Simulation summary

Cs3Y2ThS6 in C2/m was studied in r2SCAN+rVV10, where its average QTAIM charge of Cs equals 0.74 e, its average QTAIM charge of Y equals 1.98 e, its average QTAIM charge of Th equals 2.29 e and its average QTAIM charge of S equals -1.41 e.

Zr2Zn2InAl in P-6m2 was studied in r²SCAN, where its per-atom electron population of the occupied Zr(4d) states equals 3.4, its barycentre of the filled part of the Zr 4d band referenced to the Fermi energy equals -1.93 eV, its per-atom electron population of the occupied Zn(3d) states equals 9.9, its barycentre of the filled part of the Zn 3d band referenced to the Fermi energy equals -7.62 eV, its per-atom electron population of the occupied In(5s) states equals 1.2 and its barycentre of the filled part of the In 5s band referenced to the Fermi energy equals -6.64 eV.

Rb2NaAsO4 in P2_1/m was studied in r²SCAN, where its energy separation between the two highest valence bands equals 0.03 eV.

cubic Laves phase PuNi2 in Fd-3m was studied in r²SCAN, where its unscreened Drude ħω_p equals 1.63 eV, its lowest-energy plasmon equals 13.76 eV, its −ε1/ε2 at 633 nm equals 0.19, its solar absorptance of an opaque sample equals 37 %, its luminous transmittance T_lum for a 10 nm thin film equals 19 % and its average imaginary part of the interband relative permittivity (800–2500 nm) equals 62.

Within r²SCAN, Y2CoZn3 in Cm is found to have a mean Bader basin volume V_Bader of Y of 16.3 Å3, a mean Bader basin volume V_Bader of Co of 20.7 Å3 and a mean Bader basin volume V_Bader of Zn of 20.4 Å3.

Zn4P6N12Te in I-43m was studied in HSE, where its calculated band gap equals 5.80 eV.

Within r2SCAN shifted to the HSE06 gap, CoGa2S4 in I-42m is found to have a static refractive index n(0) of 2.32, a high-frequency relative permittivity of 5.39, a refractive index n (λ = 589 nm) of 2.43, a long-wavelength birefringence of 0.079, a double refraction for 589 nm light of 0.105 and an Abbe number (νd) of 16.

Within r2SCAN+rVV10, Hg2PaBr4 in C2/m is found to have an occupied Br 4p band center relative to the valence band maximum of -3.62 eV.